Simulation summary

## Al_4/ML-MoTe$_{2}$ (ML = monolayer), unreacted with the surface
r2SCAN+rVV10 results
remark: this method missed its lab check
relative energy of the upright or heaped isomer with respect to the flat-lying isomer: 0.46 eV

## Pt_3/TiC(100) (clean surface), unreacted with the surface
RPBE results
remark: the same calculation in r2SCAN+rVV10 missed its lab check
relative energy of the upright or heaped isomer with respect to the flat-lying isomer: 0.69 eV

## Nb_4/ZrN(100) (clean surface), unreacted with the surface
r2SCAN+rVV10 results
remark: this method missed its lab check; the program warned about an electronic state
relative energy of the upright or heaped isomer with respect to the flat-lying isomer: 3.12 eV

## Zn 6-atom cluster supported on TiN(111) with a complete O layer occupying the next layer of N sites, unreacted with the surface
RPBE results
remark: the same calculation in r2SCAN+rVV10 missed its lab check; a larger cell may hold a lower, longer shape; an idealized termination
relative energy of the upright or heaped isomer with respect to the flat-lying isomer: 0.67 eV

## 3-atom Sb cluster on β-Si$_{3}$N$_{4}$(10$\bar{1}$0) with 4.5 NH$_{2}$ and 4.5 NH per nm², unreacted with the surface
rev-vdW-DF2 results
remark: the same calculation in r2SCAN+rVV10 missed its lab check
relative energy of the upright or heaped isomer with respect to the flat-lying isomer: -0.05 eV

## Zn_6 adsorbed on 4H-SiC(0001) precovered with 1 ML of H (one atop each topmost Si), unreacted with the surface
r2SCAN+rVV10 results
remark: this method missed its lab check; a larger cell may hold a lower, longer shape
relative energy of the upright or heaped isomer with respect to the flat-lying isomer: -0.02 eV

## a 2-atom Au cluster on bare CoSi2(111), ending in a Si-Co-Si trilayer, unreacted with the surface
r2SCAN+rVV10 results
remark: this method missed its lab check; the heaped form may be barely stable, or a saddle
relative energy of the upright or heaped isomer with respect to the flat-lying isomer: 1.98 eV

## a 6-atom Pd cluster on Pt(111), unreacted with the surface
r2SCAN+rVV10 results
remark: this method missed its lab check; the program warned about an electronic state
relative energy of the upright or heaped isomer with respect to the flat-lying isomer: 0.84 eV

## Bi_4/GaN(10$\bar{1}$0) (clean surface), unreacted with the surface
r2SCAN+rVV10 results
remark: this method missed its lab check
relative energy of the upright or heaped isomer with respect to the flat-lying isomer: 0.97 eV

## Zn_4/Gr, unreacted with the surface
r2SCAN+rVV10 results
remark: this method missed its lab check
relative energy of the upright or heaped isomer with respect to the flat-lying isomer: -0.56 eV

## Mg_2/InP(110) (clean surface), unreacted with the surface
rev-vdW-DF2 results
remark: the same calculation in r2SCAN+rVV10 missed its lab check; the flat form isn't level
relative energy of the upright or heaped isomer with respect to the flat-lying isomer: 0.71 eV

## Co3 cluster adsorbed on the clean ($\bar{1}$11) surface of monoclinic ZrO$_{2}$, unreacted with the surface
rev-vdW-DF2 results
remark: the same calculation in r2SCAN+rVV10 missed its lab check
relative energy of the upright or heaped isomer with respect to the flat-lying isomer: 0.20 eV